DFT results

the Boltzmann equation for a metal (r2SCAN, scaled by Ziman's formula, with PBEsol's spin-orbit correction) predicts that PtCuGa4 (P4/mmm) has a phonon contribution to the resistivity at 77 K from Ziman's formula with the r2SCAN functional and any spin-orbit coupling (SOC) correction of 2.22 uOhm cm.
r2SCAN, with independent particles predicts that PbNi2Gd2 (Cmmm) has a k (film, λ = 248 nm) of 2.35 and a real part of the film's complex refractive index at 248 nm of 1.51.
r2SCAN+rVV10 gives LaPd2GeSb (P4/nmm) a V/N of 20.8 A^3/atom.
HSE06 predicts that Hg4TeS3 (I-42m) has a computed minimum direct band gap of 0.19 eV.